Computed values

r²SCAN predicts that Ca2Mg2WSb2O12 (C2/m) has a volumetric mass density of 5.00 g/cm3, an E_compound − E_competing phases of 76 meV/atom and a cohesive energy of 5.33 eV per atom.
r²SCAN gives cubic CaCd2 (Fd-3m) a volumetric mass density of 5.85 g/cm3, an E_compound − E_competing phases of 21 meV/atom, a cohesive energy of 1.76 eV per atom and a DOS at EF of 0.48 per eV per atom.